{"compound": "1T-ZrTe2", "space_group": "P-3m1", "system": "Cu substituting for Zr, 1 in 9", "method": "rVV10", "ΔE_sub [eV]": 3.57}
{"compound": "Sc3InAl4N8 (scandium indium aluminum nitride)", "space_group": "Cm, no. 8", "system": "neutral In antisite on the Sc site (InSc) (site 3 of 3), 32-atom cell, from the pure elements", "method": "DFT-PBEsol", "defect formation enthalpy ΔH_f [eV]": 4.92}
{"compound": "(10-10)-oriented hexagonal Fe3Ge surface", "system": "4.4 Å film", "method": "DFT-PBEsol", "E_surf [J m-2]": 1.72}
{"compound": "YBiV2O8", "space_group": "I-4m2", "system": "(100) surface, 10.8 Å film", "method": "DFT-HSE06", "E_surf [J m-2]": 0.41}
{"compound": "KZrTe2", "space_group": "R3m", "method": "DFT-HSE06", "remark": "doubtful: it includes the strain energy of another functional's geometry", "formation enthalpy [eV/atom]": -1.11}
{"compound": "rock-salt ZrN", "system": "neutral Zr monovacancy (VZr), 32-atom cell, N-rich", "method": "DFT-r2SCAN", "remark": "doubtful", "defect formation enthalpy ΔH_f [eV]": -0.99}
{"compound": "Ta3MoS6Se2", "space_group": "Imm2, no. 44", "method": "HSE06+D3(BJ)", "density of states N(E) averaged over approximately E_F ± 0.4 eV [states/eV per atom]": 0.402}
{"compound": "In3AlN3As", "space_group": "Pm, no. 6", "system": "Te substituting for As (TeAs), 1 in 4", "method": "r²SCAN+D3(BJ)", "remark": "doubtful: the cells may differ in a second way, such as a distortion that only some of them made, so their differences needn't come from the stated change", "density of states N(E) averaged over approximately E_F ± 0.4 eV [states/eV per atom]": 0.150}